Simulation summary

the gas-phase dissociation NiHBr → NiH + Br; CCSD(T)//ωB97X-D3(BJ) (remark: not checked against measurements); 0 K bond dissociation energy: 2.80 eV
GeHBr2 → GeBr2 + H (gas phase); B2GP-PLYP-D3(BJ)//ωB97X-D3(BJ) (remark: not checked against measurements); 0 K bond dissociation energy: 1.29 eV
gas-phase dissociation TaCl4(NEtMe) → TaCl4 + NEtMe; r²SCAN-D4//ωB97X-D3(BJ) (remark: not checked against measurements); 0 K bond dissociation energy: 3.15 eV
gas-phase dissociation ZnEt(OMe) → ZnEt + OCH3; r²SCAN-D4//ωB97X-D3(BJ) (remark: not checked against measurements); 0 K bond dissociation energy: 3.44 eV
the gas-phase dissociation TiCl3(NHtBu) → TiCl3 + NHtBu; PBE0-D3(BJ)//ωB97X-D3(BJ) (remark: not checked against measurements); 0 K bond dissociation energy: 3.25 eV
the gas-phase dissociation InMe2(hfac) → InMe2 + hfac, hfac: hexafluoroacetylacetonato; ωB97M-V//ωB97X-D3(BJ) (remark: not checked against measurements); 0 K bond dissociation energy: 4.44 eV
gas-phase dissociation Zn(OtBu)2 → Zn(OtBu) + OtBu; PBE0-D3(BJ)//ωB97X-D3(BJ) (remark: not checked against measurements); 0 K bond dissociation energy: 3.52 eV
gas-phase dissociation Mn(MeCp)(CO)2 → Mn(CO)2 + MeCp; ωB97M-V//ωB97X-D3(BJ) (remark: not checked against measurements; a ground state's spin is unsure); 0 K bond dissociation energy: 3.71 eV
gas-phase dissociation Ir(OMe)3 → Ir(OMe)2 + OCH3; ωB97M-V//ωB97X-D3(BJ) (remark: not checked against measurements; a ground state's spin is unsure); 0 K bond dissociation energy: 2.68 eV
gas-phase dissociation Et2S2 → CH3CH2SS + C2H5, parent molecule: diethyl disulfide; ωB97M-V//ωB97X-D3(BJ) (remark: not checked against measurements); 0 K bond dissociation energy: 2.48 eV
gas-phase dissociation TiCp(OMe)2 → TiCp(OMe) + OCH3; r²SCAN-D4//ωB97X-D3(BJ) (remark: not checked against measurements); 0 K bond dissociation energy: 4.38 eV
gas-phase dissociation AgCl(PMe3) → Ag(PMe3) + Cl; PBE0-D3(BJ)//ωB97X-D3(BJ) (remark: not checked against measurements); 0 K bond dissociation energy: 4.50 eV
gas-phase dissociation AlCl2(NMe2) → AlCl(NMe2) + Cl; PBE0-D3(BJ)//ωB97X-D3(BJ) (remark: not checked against measurements); 0 K bond dissociation energy: 4.96 eV
gas-phase dissociation Hacnac → CH3NHC(CH)CH3 + CH3CO, parent molecule: 4-methylamino-3-penten-2-one; B2GP-PLYP-D3(BJ)//ωB97X-D3(BJ) (remark: not checked against measurements); 0 K bond dissociation energy: 4.58 eV
BCl(OH2) → B(OH2) + Cl (gas phase); CCSD(T)//ωB97X-D3(BJ) (remark: not checked against measurements); 0 K bond dissociation energy: 5.16 eV
NCl2 → NCl + Cl (gas phase); PBE0-D3(BJ)//ωB97X-D3(BJ) (remark: not checked against measurements); 0 K bond dissociation energy: 1.99 eV
FeH(CO) → Fe(CO) + H (gas phase); r²SCAN-D4//ωB97X-D3(BJ) (remark: not checked against measurements; a ground state's spin is unsure); 0 K bond dissociation energy: 3.11 eV
the gas-phase dissociation AlF2(NH2) → AlF(NH2) + F; r²SCAN-D4//ωB97X-D3(BJ) (remark: not checked against measurements); 0 K bond dissociation energy: 6.63 eV
gas-phase dissociation GaF3(thf) → GaF2(thf) + F, thf: tetrahydrofuran; ωB97M-V//ωB97X-D3(BJ) (remark: not checked against measurements); 0 K bond dissociation energy: 5.55 eV
gas-phase dissociation Rh(MeCp) → Rh + MeCp; CCSD(T)//ωB97X-D3(BJ) (remark: not checked against measurements; a ground state's spin is unsure; an atom's spin-orbit lowering may be too small); 0 K bond dissociation energy: 3.24 eV
bond scission in a free P(CF3)3 molecule to form P(CF3)2 and CF3; PBE0-D3(BJ)//ωB97X-D3(BJ) (remark: not checked against measurements); 0 K bond dissociation energy: 2.76 eV
the gas-phase dissociation SiH2(PH3) → SiH2 + PH3; PBE0-D3(BJ)//ωB97X-D3(BJ) (remark: not checked against measurements); 0 K bond dissociation energy: 1.22 eV
the gas-phase dissociation TaCl5(NCMe) → TaCl4(NCMe) + Cl, NCMe: acetonitrile; B2GP-PLYP-D3(BJ)//ωB97X-D3(BJ) (remark: not checked against measurements); 0 K bond dissociation energy: 3.70 eV
gas-phase dissociation BMe2(CH2tBu) → BMe(CH2tBu) + CH3; r²SCAN-D4//ωB97X-D3(BJ) (remark: not checked against measurements); 0 K bond dissociation energy: 3.94 eV
CuHCl → CuCl + H (gas phase); PBE0-D3(BJ)//ωB97X-D3(BJ) (remark: not checked against measurements; the double hybrid and the other functionals disagree); 0 K bond dissociation energy: 1.48 eV
gas-phase dissociation CoCp(CO)2 → Co(CO)2 + Cp; PBE0-D3(BJ)//ωB97X-D3(BJ) (remark: not checked against measurements); 0 K bond dissociation energy: 3.38 eV
gas-phase dissociation GaEt2Cl → GaEtCl + C2H5; B2GP-PLYP-D3(BJ)//ωB97X-D3(BJ) (remark: not checked against measurements); 0 K bond dissociation energy: 2.91 eV
the gas-phase dissociation In(OH)2 → In(OH) + OH; ωB97M-V//ωB97X-D3(BJ) (remark: not checked against measurements); 0 K bond dissociation energy: 1.72 eV
bond scission in a free VCl3(SH) molecule to form VCl3 and SH; r²SCAN-D4//ωB97X-D3(BJ) (remark: not checked against measurements); 0 K bond dissociation energy: 2.63 eV
the gas-phase dissociation InH(OiPr) → InH + OiPr; r²SCAN-D4//ωB97X-D3(BJ) (remark: not checked against measurements); 0 K bond dissociation energy: 1.98 eV
gas-phase dissociation SiH(NMe2) → SiH + NMe2; PBE0-D3(BJ)//ωB97X-D3(BJ) (remark: not checked against measurements); 0 K bond dissociation energy: 3.94 eV
the gas-phase dissociation Y(MeCp)3 → Y(MeCp)2 + MeCp; B2GP-PLYP-D3(BJ)//ωB97X-D3(BJ) (remark: not checked against measurements); 0 K bond dissociation energy: 4.19 eV